First-principles data

Q: What does r²SCAN give for intermetallic Cr$_2$FeAl [#71]?
A: The E$_{form}$ is 0.00 eV/atom.